DFT results

We ran PET-OMat-S (machine-learned potential) on PdAgAuIn in P3m1 and found that its cell volume per atom is 18.7 Å³ per atom.
When tetragonal GeSb$_{2}$S$_{4}$ in No. 119 is calculated with LDA, the cell volume per atom is 22.5 Å³ per atom.
When HfWN2 in P-3m1 (+1% biaxial strain in the (10-10) plane) is calculated with SevenNet-l3i5 (machine-learned potential), the cell volume per atom is 11.4 Å³ per atom.
We ran LDA on cubic intermetallic Ta$_{2}$MoHg in No. 225 (at 8 GPa) and found that its cell volume per atom is 16.5 Å³ per atom.
We ran GGA-PBEsol on cubic tantalum tin germanide Ta$_{6}$SnGe in No. 200 (biaxial ε$_{∥}$ = +1%, (001) plane) and found that its cell volume per atom is 17.7 Å³ per atom.
We ran rigid-ion Morse (force field) on monoclinic scandium titanium oxide Sc$_{2}$Ti$_{2}$O$_{7}$ in No. 12 (uniaxially strained by -0.75% along [100]) and found that its cell volume per atom is 13.2 Å³ per atom.
We ran PBE+D3(BJ) on ZrSnS2Se2 in P2/m (+1.5% biaxial strain in the (100) plane) and found that its cell volume per atom is 23.9 Å³ per atom.
When InGaNAs in R3m is calculated with GGA-PBE, the cell volume per atom is 19.7 Å³ per atom.